{"compound": "gas-phase dissociative electron attachment e⁻ + Pt(MeCp)Me2(NH2) → Pt(MeCp)Me2 + NH2⁻", "method": "r2SCAN-D4//ωB97X-D3(BJ)", "remark": "not checked against measurements", "E_th (thermochemical, 0 K) [eV]": 1.52}
{"compound": "the gas-phase dissociative electron attachment e⁻ + MgCp(NCO) → Mg(NCO) + Cp⁻", "method": "CCSD(T)//ωB97X-D3(BJ)", "remark": "not checked against measurements", "E_th (thermochemical, 0 K) [eV]": 1.88}
{"compound": "dissociative electron ionisation of an isolated WClBr4 molecule giving neutral WClBr3, Br⁺ and 2 outgoing electrons", "method": "CCSD(T)//ωB97X-D3(BJ)", "remark": "not checked against measurements; some of this molecule's thresholds have a large triples correction", "E_th (thermochemical, 0 K) [eV]": 13.70}
{"compound": "gas-phase electron-impact dissociative ionization e + AsH2(NiPr2) → AsH2⁺ + NiPr2 + 2e", "method": "PBE0-D3(BJ)//ωB97X-D3(BJ)", "remark": "not checked against measurements", "E_th (thermochemical, 0 K) [eV]": 11.57}
{"compound": "the gas-phase ion-pair formation e⁻ + Fe(CO)4(PF3) → Fe(CO)4⁺ + PF3⁻ + e⁻", "method": "PBE0-D3(BJ)//ωB97X-D3(BJ)", "remark": "not checked against measurements; the double hybrid and the other functionals disagree; a ground state's spin is unsure", "E_th (thermochemical, 0 K) [eV]": 9.04}
{"compound": "gas-phase dissociative ionization e⁻ + Ti(SMe)4 → Ti(SMe)3 + SMe⁺ (rearranged) + 2 e⁻", "method": "r2SCAN-D4//ωB97X-D3(BJ)", "remark": "not checked against measurements", "E_th (thermochemical, 0 K) [eV]": 11.13}
{"compound": "gas-phase dissociative ionization e⁻ + ScCl2(OiPr) → ScCl2⁺ + OiPr + 2 e⁻", "method": "CCSD(T)//ωB97X-D3(BJ)", "remark": "not checked against measurements", "E_th (thermochemical, 0 K) [eV]": 12.55}
{"compound": "the gas-phase dissociative ionization e⁻ + NbF5(PMe3) → NbF4(PMe3) + F⁺ + 2 e⁻", "method": "B2GP-PLYP-D3(BJ)//ωB97X-D3(BJ)", "remark": "not checked against measurements", "E_th (thermochemical, 0 K) [eV]": 22.79}